At the DFT (PBEsol) level, an In(001) slab [I-43d, no. 220] (9.0 Å thick film) (remark: doubtful) shows a density of electronic states g(E) within roughly 0.2 eV on either side of the Fermi level of 0.464 states/eV per atom. At the DFT (PBEsol) level, a Ga_Si center (next to 3 Ge and 1 Si) in SiGe [R3m, no. 160] (in-plane biaxial strain of +2.4%, (0001) orientation (pseudocubic {111}), 1-in-16 substitution) shows a length of lattice vector a of 8.044 angstrom, a lattice parameter c of 9.552 angstrom, a ⟨dNN⟩ (dopant site, 4-fold coordination) of 2.458 angstrom and a ΔV_atom/V_atom of 0.163 %. At the DFT (LDA) level, TiW2TaSi4 [Pmm2, no. 25] shows a density of electronic states g(E) within roughly 0.4 eV on either side of the Fermi level of 0.477 states/eV per atom. According to DFT (PBEsol), a LaCN2Cl(010) slab [P21/m, no. 11] (8.0 Å thick film) has an electron affinity (EA) of 2.34 eV.